With PBE, we obtain for an AsIn₃NP(010) slab (space group #8) (4.0 Å thick layer) an electron affinity of 3.76 eV.
Calculations on a Hf₂NiPtSn₂(112̄0) slab (space group #160) (4.4 Å thick layer) with PW91 yield an electron affinity of 3.66 eV.
Calculations on a Pt₂SSe₂Te(010) slab (space group #8) (3.8 Å thick layer) with PBE yield an electron affinity of 4.06 eV.
Calculations on a CMgSSn(112̄0) slab (space group #160) (5.7 Å thick layer) with LDA yield an electron affinity of 3.47 eV.